Ti3Fe8Al (P3m1, No. 156) by r²SCAN => largest atomic magnetic moment 2.50 μ_B, saturation magnetisation μ_0M_s 1.05 T, absolute value of the spin polarization at E_F 2 %
CsHg4BrCl4 (C2/m, No. 12) by r2SCAN+rVV10 => net spin moment 0.00 μB per atom